| crystal | case | theory | remark | result |
|---|---|---|---|---|
| unsupported (110) nanosheet comprising 6 cationic layers of t-HfO2 (P42/nmc) | indexed on a 3.6 × 3.6 × 5.2 Å cell, with 4 H2O taken up on each face per 26 Å² cell | r2SCAN+rVV10 | not checked against measurements | spacing between cation layers 1 and 2 (counted from the surface, mean of both faces) 2.522 Å; spacing between cation layers 2 and 3 (counted from the surface, mean of both faces) 2.514 Å; spacing between cation layers 3 and 4 (counted from the surface, mean of both faces) 2.524 Å |
| isolated slab with 5 metal-atom layers built from bulk P21/c Hf0.5Zr0.5O2 in the (-111) orientation | Hf and Zr in alternate planes, 2×1 cell, bare | r2SCAN+rVV10 | not checked against measurements | spacing between cation layers 1 and 2 (counted from the surface, mean of both faces) 3.163 Å; spacing between cation layers 2 and 3 (counted from the surface, mean of both faces) 3.151 Å |
| isolated slab with 5 metal-atom layers built from bulk P21/c ZrO2 in the (111) orientation | with 3 HCl taken up on each face per 49 Å² cell | r2SCAN+rVV10 | not checked against measurements | spacing between cation layers 1 and 2 (counted from the surface, mean of both faces) 2.836 Å; spacing between cation layers 2 and 3 (counted from the surface, mean of both faces) 2.834 Å |